Calculated properties

HSE06 on r2SCAN geometries run on amorphous ternary oxide containing gallium and zinc in a mole ratio of 1 to 5, Zn atom (bonded to 4 O; 3.90 Å from the defect) at interstitial H (charge +1; as a hydroxyl; nearest metals Zn at 2.3 Å, Zn at 2.5 Å, Zn at 2.5 Å, Zn at 2.6 Å and Zn at 2.7 Å) (remark: such values missed their lab check; a learned potential made the glass) finished: QCC C_Q for Zn-67 = 23.6 MHz